We ran r2SCAN+U on CoPdCl4 (P21/m) and found that its crystal density is 3.74 g/cm³ and its ΔE vs. competing phases is 40 meV/atom.